Calculated properties

r²SCANh, of the electrons alone, at long wavelengths gives K2AgAuS2 (C2/m) an optical birefringence of 0.403 and an optical index n of 2.041.
r²SCAN, of the electrons alone, at long wavelengths predicts that MgHfWO6 (R3, rhombohedral) has an optical birefringence of 0.024 and an optical index n of 2.115.